Computed values

compound & symmetry & theory & wavenumber of the highest-lying longitudinal polar phonon [cm⁻¹] \\
\hline
double perovskite MoErSr2O6 & - & r²SCAN+U and HSE06 & 736 \\
NdNaS2 & R-3m & r²SCAN & 305 \\
W2SnO8 & P2/c & r²SCAN & 977 \\
Zn2Sr2O2SeS & P3m1 & r²SCAN & 611 \\
UY6O12 & R-3 & r²SCAN & 670 \\
PtNa2H6 & Fm-3m & r²SCAN & 1886 \\
A-site-ordered perovskite Fe4Cu3SmO12 & - & r²SCAN+U and HSE06 & 652 \\
Rh2ZnTe4 & Fd-3m & r²SCAN and r²SCAN+rVV10 & 233 \\
MnAsO4·H2O & C2/c & r²SCAN+U and HSE06 & 3332 \\
Ca4TeSe3 & P2/c & r²SCAN and r²SCAN+rVV10 & 261 \\
AlLa3Te6 & Cmc21 & r²SCAN and r²SCAN+rVV10 & 326 \\
CdAg2SiSe3S & Cm & r²SCAN and r²SCAN+rVV10 & 503 \\
SiAsSe & Pnna & r²SCAN and r²SCAN+rVV10 & 495 \\
defect chalcopyrite Ga2CdS4 & - & r²SCAN & 390 \\
PdHg2Tl2Cl8 & C2/m & r²SCAN and r²SCAN+rVV10 & 347 \\
SnZrCa2N4 & P2/m & r²SCAN & 617 \\